a-HfO$_{2}$ slab with 6.7 surface OH per nm², reaction [C6H5FN]* + HfCl4 → Cl* + [C6H5FN]HfCl3 at a full inhibitor layer of FC6H4NH2 (bound by FC6H4NH2 + OH* → C6H5NF* + H2O; 3.3 per nm²), cell footprint 1.19 nm²; HSE06-D3(BJ)//r2SCAN+rVV10 (remark: not checked against measurements; in the adsorbed product the ligand only bridges to the surface; one patch of a glass that a learned potential made); reaction energy from the separated reactants to the adsorbed products -0.63 eV